Computed values

RbNa₂GeF₈ (space group P2/m) | r²SCAN shifted to the HSE06 gap | onset of direct absorption at 1 per μm: 4.52 eV | computed onset above band gap: 0.16 eV | onset of direct absorption at 10 per μm: 4.84 eV | direct absorption at 589 nm: 0.00 per μm | efficiency of an ideal solar cell 0.5 μm thick by direct absorption: 0.0 %
C₈H₁₅B₉O₂Ru (space group P2₁) | r²SCAN+rVV10 shifted to the HSE06 gap | onset of direct absorption at 1 per μm: 4.30 eV | computed onset above band gap: 0.06 eV | onset of direct absorption at 10 per μm: 4.42 eV | direct absorption at 589 nm: 0.00 per μm | efficiency of an ideal solar cell 0.5 μm thick by direct absorption: 0.0 %
RbYBe₂Br₈ (space group R3̄) | r²SCAN+rVV10 shifted to the HSE06 gap | onset of direct absorption at 1 per μm: 4.38 eV | computed onset above band gap: 0.06 eV | onset of direct absorption at 10 per μm: 5.10 eV | direct absorption at 589 nm: 0.00 per μm | efficiency of an ideal solar cell 0.5 μm thick by direct absorption: 0.0 %
NaTlP₂O₆ (space group C2/c) | r²SCAN shifted to the HSE06 gap | onset of direct absorption at 1 per μm: 5.76 eV | computed onset above band gap: 0.38 eV | onset of direct absorption at 10 per μm: 5.80 eV | direct absorption at 589 nm: 0.00 per μm | efficiency of an ideal solar cell 0.5 μm thick by direct absorption: 0.0 %
BaGa₄Sb₂O₁₂ (space group I4/m) | r²SCAN shifted to the HSE06 gap | onset of direct absorption at 1 per μm: 5.07 eV | computed onset above band gap: 0.55 eV | onset of direct absorption at 10 per μm: 5.78 eV | direct absorption at 589 nm: 0.00 per μm | efficiency of an ideal solar cell 0.5 μm thick by direct absorption: 0.0 %
K₁₁LiMn₄O₁₆ (space group I4̄2m) | r²SCAN+U shifted to the HSE06 gap | onset of direct absorption at 1 per μm: 3.82 eV | computed onset above band gap: 0.03 eV | onset of direct absorption at 10 per μm: 3.83 eV | direct absorption at 589 nm: 0.00 per μm | efficiency of an ideal solar cell 0.5 μm thick by direct absorption: 0.2 %
Na2Tl2CoF6 (space group C2/m) | r²SCAN+U shifted to the HSE06 gap | onset of direct absorption at 1 per μm: 3.85 eV | computed onset above band gap: 0.86 eV | onset of direct absorption at 10 per μm: 4.44 eV | direct absorption at 589 nm: 0.00 per μm | efficiency of an ideal solar cell 0.5 μm thick by direct absorption: 0.8 %
Ba₄Mn₃AmO₁₂ (space group R3̄m) | r²SCAN+U shifted to the HSE06 gap | onset of direct absorption at 1 per μm: 3.59 eV | computed onset above band gap: 0.70 eV | onset of direct absorption at 10 per μm: 3.62 eV | direct absorption at 589 nm: 0.00 per μm | efficiency of an ideal solar cell 0.5 μm thick by direct absorption: 2.2 %
C6H10N4O4 (space group P-1) | r²SCAN+rVV10 shifted to the HSE06 gap | onset of direct absorption at 1 per μm: 4.04 eV | computed onset above band gap: 0.97 eV | onset of direct absorption at 10 per μm: 4.08 eV | direct absorption at 589 nm: 0.00 per μm | efficiency of an ideal solar cell 0.5 μm thick by direct absorption: 0.8 %
C20H20N6O8Zn (space group P-1) | r²SCAN+rVV10 shifted to the HSE06 gap | onset of direct absorption at 1 per μm: 3.89 eV | computed onset above band gap: 0.04 eV | onset of direct absorption at 10 per μm: 4.05 eV | direct absorption at 589 nm: 0.00 per μm | efficiency of an ideal solar cell 0.5 μm thick by direct absorption: 0.1 %
KAgYCl₅ (space group C2/c) | r²SCAN+rVV10 shifted to the HSE06 gap | onset of direct absorption at 1 per μm: 5.20 eV | computed onset above band gap: 0.20 eV | onset of direct absorption at 10 per μm: 5.58 eV | direct absorption at 589 nm: 0.00 per μm | efficiency of an ideal solar cell 0.5 μm thick by direct absorption: 0.0 %
C11H15NO2 (space group P21) | r²SCAN+rVV10 shifted to the HSE06 gap | onset of direct absorption at 1 per μm: 5.38 eV | computed onset above band gap: 0.07 eV | onset of direct absorption at 10 per μm: 5.63 eV | direct absorption at 589 nm: 0.00 per μm | efficiency of an ideal solar cell 0.5 μm thick by direct absorption: 0.0 %